First-principles data

formula	method	remark	0 K bond dissociation energy [eV]
reaction ZrOF2(g) → ZrF2(g) + O(g)	CCSD(T)//ωB97X-D3(BJ)	not checked against measurements; a ground state's spin is unsure	7.61
gas-phase dissociation SnH2(NHMe2) → SnH(NHMe2) + H	CCSD(T)//ωB97X-D3(BJ)	not checked against measurements	2.79
the gas-phase dissociation InH(OEt) → InH + OEt	CCSD(T)//ωB97X-D3(BJ)	not checked against measurements; a structure keeps a stray imaginary mode	1.83
gas-phase dissociation SnMe(SiH3) → Sn(SiH3) + CH3	ωB97M-V//ωB97X-D3(BJ)	not checked against measurements	2.28
the gas-phase dissociation CI4 → CI3 + I	CCSD(T)//ωB97X-D3(BJ)	not checked against measurements	1.55
reaction GaOF(g) → GaO(g) + F(g)	ωB97M-V//ωB97X-D3(BJ)	not checked against measurements	4.57
the gas-phase dissociation GeMeBr → GeBr + CH3	CCSD(T)//ωB97X-D3(BJ)	not checked against measurements	2.67
gas-phase dissociation SiMe(NHMe) → SiMe + NHMe	B2GP-PLYP-D3(BJ)//ωB97X-D3(BJ)	not checked against measurements	4.28